First-principles data

According to WC, Mg4GeSe3S2 (space group Cm) (remark: doubtful: it includes the strain energy of another functional's geometry) has an energy of mixing from Mg4GeS5 and Mg4GeSe5 in the I4 structure of 9.373 meV/atom.